We ran PET-MAD-S 1.6 (machine-learned potential) on monoclinic Bi1 Cs2 Sc1 Te4 in P2/m, #10 and found that its average volume per atom is 39 Å^3/atom.

When tetragonal As1 Bi2 In4 P1 in I$\bar{4}$, #82 (under biaxial strain of +0.75% in the (001) plane) is calculated with PET-MAD-S 1.6 (machine-learned potential), the average volume per atom is 32 Å^3/atom.